tetragonal zircon BiVO$_4$ (space group #141), -1.2% uniaxial strain along [110] | PBE | orientationally averaged effective hole mass (harmonic average): 0.879 m_e | energy difference ΔE with respect to the unstrained lattice: 0.283 meV atom⁻¹ | uniaxial stress (tension positive): -0.461 GPa
Li$_2$Cr$_3$TeO$_8$ (space group #186) | PBE+U | mean atomic volume: 11 Å3/atom
2H-SiC (space group #186), +1% uniaxial strain along [0001] | HSE06@PBE | calculated min. direct gap: 5.110 eV [observed: unstrained SiC (cubic, F-43m): smallest direct gap 6.0 eV (300 K)]
Si$_7$C (space group #38), -2.4% biaxial strain in the (001) plane | MS2 | density of states within about 0.2 eV of the Fermi energy: 0.045 states/eV per atom
AgPt (space group #187) | PBEsol | density of states within about 0.2 eV of the Fermi energy: 0.390 states/eV per atom | Fermi velocity averaged over the Fermi surface: 8.529 10⁵ m/s | directionally averaged bare plasma frequency: 7.083 eV | Drude plasma frequency for light polarized in the basal plane: 7.704 eV | unscreened plasma frequency along c: 5.640 eV | product of resistivity and electron mean free path, averaged over directions: 8.477 10⁻¹⁶ Ω m²
In2PI (space group R3m), at 2 GPa | PBE+D3 | calculated min. direct gap: 1.226 eV
W$_2$MoCrN$_4$ (space group #156) | LDA (VWN) (remark: doubtful) | calculated bandgap: 0.0 eV
MgFeSe$_2$ (space group #8) | PBE | mean atomic volume: 25 Å3/atom